Computed values

BiScO₃ (ilmenite type), sp. gr. R-3, zero applied stress; r2SCAN+rVV10 (remark: not checked against measurements; the ilmenite-type cell's phonons weren't tested); shortest crystallographic axis length 5.425 angstrom; middle lattice parameter 5.425 angstrom; length of the longest cell axis 17.959 angstrom; Vf.u. 76.29 Å3; largest deviation of an atom from its ideal position 0.38 angstrom
baddeleyite-type TiO2 with 5 Zr for Ti in 8 formula units, one SQS realization, zero-stress geometry, s.g. P1; r2SCAN+rVV10 (remark: not checked against measurements; the baddeleyite-type cell's phonons weren't tested); shortest crystallographic axis length 5.026 angstrom; middle lattice parameter 5.054 angstrom; length of the longest cell axis 5.326 angstrom; Vf.u. 33.43 Å3; largest deviation of an atom from its ideal position 0.36 angstrom